DFT results

r2SCAN+D3(BJ) gives a neutral Se vacancy (site 7 of 7) in In8Se7S (space group P3m1) (48-atom cell) a mean outward relaxation of the nearest neighbours around the defect of -0.380 Å and a maximum host-atom displacement Δr_max of 0.382 Å.
r2SCAN gives HfIrRhSn (space group I-4m2) (remark: doubtful: the average over energy may be far from the value at the Fermi level itself, and can even change the other way) a density of states N(E) averaged over approximately EF ± 0.4 eV of 0.366 states/eV per atom.
r2SCAN+rVV10 predicts that the point defect S_N in N1 Ni3 (space group No. 182) (dopant: S, 25%) has a density of states N(E) averaged over approximately EF ± 0.4 eV of 0.573 states/eV per atom.
r2SCAN predicts that the point defect Lu_Sc (site 1 of 3) in Au4 Ru1 Sc5 (space group No. 123) (dopant: Lu, 5%) has an a-axis lattice constant of 3.341 Å, a c-axis lattice parameter of 16.86 Å, a ⟨dNN⟩ (dopant site, 8-fold coordination) of 2.980 Å and a relative change in volume per atom of 0.488 %.